alpha-Al2O3 [R-3c], Ga on Al's site next to interstitial H, net spin 0 μB at charge +1 and 1 μB at charge 0, in a metastable form at charge +1
functional: r2SCAN
remark: one charge is never the lowest (negative U); such values missed their lab check
lattice relaxation energy in charge state +1, starting from the relaxed structure of charge state 0: 3.98 eV

amorphous multicomponent oxide with In, Ga and Zn cations in a mole ratio of 1:4:1, O atom (bonded to 3 Ga; 2.63 Å from the defect) at an O vacancy (charge 0; the missing O was bonded to 3 Ga; nearest metals Ga at 1.4 Å, Ga at 1.7 Å, Ga at 2.0 Å, Ga at 3.3 Å and Ga at 3.7 Å)
functional: HSE06 on r2SCAN geometries
remark: such values missed their lab check; a learned potential made the glass; includes a lasting rearrangement of the glass
electric quadrupole coupling constant C_Q of the O-17 nucleus: 5.02 MHz

amorphous In₂O₃, O atom (bonded to 4 In; to 3 In without the defect; 3.81 Å from the defect) at interstitial H (charge -1; as a hydroxyl; nearest metals In at 2.6 Å, In at 2.7 Å, In at 2.9 Å, In at 3.2 Å and In at 3.2 Å)
functional: r2SCAN
remark: such values missed their lab check; a learned potential made the glass; metals trap two of the electrons, and in HSE06 such forms are almost never as stable as charge +1; includes a lasting rearrangement of the glass
electric quadrupole coupling constant C_Q of the O-17 nucleus: 1.32 MHz
electric-field-gradient (EFG) asymmetry η: 0.22

rhombohedral LaAlO₃, Ni at the Al position (Ni(Al)), charge +1, atom: O with 1 Ni at 1.88 Å, 1 Al at 1.98 Å and 4 La at 2.50 to 2.90 Å, 1.9 Å from the defect
functional: PBEsol ΔSCF on r2SCAN geometries
remark: such values missed their lab check; less sure, as charge may have moved towards the hole
O 1s BE shift vs. pristine crystal: 0.15 eV